Computed values

When polar orthorhombic (Pca21) ZrO2 with In on 6.25% of the cation sites and compensating vacancies on 1.56% of the O sites ((001) film at 0% biaxial strain, one quasi-random Zr30In2O63 cell, uniform polarization reversal with the polar and spacer layers swapping roles) is calculated with DFT (LDA) (remark: the same calculation in r2SCAN+rVV10 missed its lab check; real films switch at far lower fields), the intrinsic coercive field from the path's steepest slope (forward) is 7.9 MV/cm and the intrinsic coercive field from the path's steepest slope (backward) is 7.3 MV/cm.
When HBr adsorbed on Si-terminated NbSi2(10-12) precovered with 6.5 Br per nm² (1.53 nm² cell) is calculated with r²SCAN+rVV10//rev-vdW-DF2 (remark: the same calculation in rev-vdW-DF2 missed its lab check on clean surfaces; the surface itself rearranges), the adsorption energy (negative if bound) is -0.28 eV and the change in adsorption energy from the clean surface (positive if weaker) is 0.00 eV.
When an O vacancy near the interface of amorphous HfO2 on amorphous Al2O3 (0.1 Å into the amorphous Al2O3 from interface 1, at a site bonded to 1 Al + 2 Hf) is calculated with DFT-HSE06 (remark: one site in one model), the net spin moment (charge state -2) is 0.00 μB and the shortest distance across the vacancy, Al-Hf (charge state -2) is 2.92 Å.
When an In atom (with a share of the trapped electrons; neighbours O at 2.08, 2.15, 2.37 and 2.37 Å; nearest metal In at 2.86 Å; 4.79 Å from the defect) at interstitial H (charge -1; as a hydroxyl; nearest metals Ga at 2.5 Å, Ga at 2.5 Å, Ga at 2.5 Å, Ga at 2.6 Å and In at 2.8 Å) in amorphous indium-gallium oxide (1:2 In:Ga) is calculated with DFT-r2SCAN (remark: a learned potential made the glass; metals trap two of the electrons, and in HSE06 such forms are almost never as stable as charge +1; includes a lasting rearrangement of the glass), the gain of s electrons in the atom's sphere (relative to the same atom without the defect) is 0.13.
When Pt migration by the vacancy mechanism in AuAl2 in Fm-3m (starting from Pt on Al's site and a vacancy of Al, whose lowest pair has Pt moved to Au's site, rich limits set by the pure elements or spontaneous vacancies, ignoring other compounds) is calculated with optB86b-vdW on r²SCAN geometries (remark: the same calculation in r2SCAN missed its lab check; diffusion in real samples may be far faster), the activation energy of diffusion with equilibrium vacancies (Au-rich) is 1.75 eV and the activation energy of diffusion with equilibrium vacancies (Al-rich) is 2.41 eV.
When Si-doped α-Ga2O3 (R-3c) with 6.25% of the Ga sites substituted (2.6×10²¹ cm⁻³) (periodic charge-neutral doping, pristine r2SCAN lattice constants, SOC not included) is calculated with HSE06 on r²SCAN geometries (remark: not checked against measurements), the number of free electrons per dopant is 1 and the calculated band gap of the undoped host is 4.616 eV.
When the transition state in the aqueous oxidation of the Ge-Ge bond of GeH2(OH)-GeH3 (a cluster model of germanium) by H2O2 with F⁻ (3 further explicit waters, etchant at 1 mol/L, its parts already together, one-step oxidation; at this point: 2 Ge-O bonds form, Ge-Ge breaks, O-O breaks and H transfer) is calculated with B3LYP-D4/C-PCM, the Ge-Ge distance (bond to the leaving group) is 2.604 Å, the magnitude of the imaginary frequency is 489 cm-1, the Ge-O distance (forming bond) is 1.910 Å and the angle between the forming bond and the bond to the leaving group is 67 degrees.
When the vacancy-titanium pair (Va_O–Ti_Hf) in hafnon (hafnium silicate) (charge -1, spin 1/2, about Cs symmetry, nucleus: O with 1 Si at 1.62 Å, 1 Hf at 2.09 Å and 1 Ti at 2.24 Å, 2.24 Å from the atom with the most spin, mean of 2 alike) is calculated with r²SCAN on HSE06 geometries (remark: in a test radical the isotropic part was over 25% off the all-electron value), the isotropic ¹⁷O hyperfine coupling a is 1.61 MHz and the axial ¹⁷O hyperfine coupling b (A∥ = a + 2b) is -0.89 MHz.
When an ordered monolayer of the phosphonic acid C10H6F17O3P (R-PO(OH)2 → RPO3H* + H*, R = 1H,1H,2H,2H-perfluorodecyl, H* on a surface anion) on clean (10-10) facet of AlN (2.59 molecules per square nanometre, with 2 in the computational cell) is calculated with rev-vdW-DF2 (remark: protons moved, so the layer isn't quite the equation's product), the number of gauche bonds in the tails is 0 per cell, the mean number of bonds to the surface is 2 per molecule and the mean bond length from the molecule's O to the surface's Al is 1.76 Å.
We ran DFT-HSE06 on Ir on Si's site in α-quartz SiO2 in P3221 (charge -2, spin 1/2, about C1 symmetry, nucleus: Si with 4 O at 1.58 to 1.65 Å, 2.96 Å from the atom with the most spin) and found that its net spin on the atom (in its Voronoi cell) is -0.002 electrons and its net s spin on the atom (in its PAW sphere) is 0.001 electrons.
We ran r²SCAN+rVV10 on a surface O atom (bonded to 2 Hf, and to Hf of the adsorbate; 0.2 Å above the adsorbate-free surface's top heavy atom) beside intact adsorbed HfCl4 on bare monoclinic HfO2(001) (coverage 0.95 per nm²) (remark: the surface is metastable, as it has a lower form; partly dissociated, with a bond stretched by over 18%; a bond of the surface opens) and found that its shortest bond length O-Hf is 2.07 Å, its longest bond length O-Hf is 2.13 Å and its bond length O-Hf (to the adsorbate) is 1.98 Å.
When the W monomer on Ru(0001) with a quarter of the first-layer atoms replaced by Mg is calculated with DFT-PBEsol (remark: the added element's arrangement is assumed), the distance to the nearest Ru atom (at its lowest site) is 2.34 Å, the height above the clean surface's outermost atom (at its lowest site) is 1.05 Å, the Bader charge (at its lowest site) is 0.20 e and the magnitude of its Hirshfeld spin moment (at its lowest site) is 0.00 μB.
When gaseous Cr(C6H6)(CO)2 (name: (benzene)dicarbonylchromium) is calculated with r²SCAN-D4//ωB97X-D3(BJ) (remark: not checked against measurements), the anion vertical detachment energy is 1.51 eV.
We ran harmonic transition-state theory on rev-vdW-DF2 on the reaction Ni(iPr-amd)2* → Ni(iPr-amd)* + iPr-amd* on Al/Ni-terminated NiAl(110) precovered with 21.9 Ni per nm² (1.64 nm² cell, iPr-amd: N,N'-diisopropylacetamidinate) (remark: this method missed its lab check on clean surfaces' barriers; the barrier may be far too high, as the path may not begin at the reactant's lowest pose; the surface itself rearranges; the program warned about an electronic state; may be too fast, as any rise to the separated fragments isn't counted) and found that its log10 of the forward rate constant in s⁻¹ (200 °C) is 4.7, its log10 of the forward rate constant in s⁻¹ (300 °C) is 6.0, its log10 of the forward rate constant in s⁻¹ (400 °C) is 6.9 and its log10 of the reaction probability per collision from the gas (300 °C) is 0.0.
When a Ga atom (bonded to 5 O; to 4 O without the defect; 2.29 Å from the defect) (the higher in shift of 2 such) at interstitial H (charge -1; as a hydroxyl; nearest metals Ga at 2.3 Å, Ga at 2.3 Å, Zn at 3.0 Å, Ga at 3.0 Å and Ga at 3.1 Å) in amorphous Ga-Zn oxide (Ga:Zn = 5:1) is calculated with DFT-r2SCAN (remark: not checked against measurements; a learned potential made the glass; the structure isn't a minimum in HSE06; metals trap two of the electrons; without the cell's charged background, about 0.2 eV higher per unit of positive charge; with the core hole its sign may differ), the initial-state Ga 1s binding-energy shift (relative to its element's mean in the defect-free film) is -0.27 eV and the initial-state Ga 1s binding-energy shift (relative to the same atom without the defect) is -0.52 eV.
We ran HSE06//r²SCAN+rVV10 on the removal of one surface atom as TiCl4(g) on hydroxylated anatase TiO2(001), with 4.7 terminal OH per nm², after replacing 4.7 OH per nm² by Cl (1.28 nm² cell) (remark: not checked against measurements; an upper bound) and found that its removal energy (at the easiest site found, with any ligands taken from the surface) is 4.90 eV.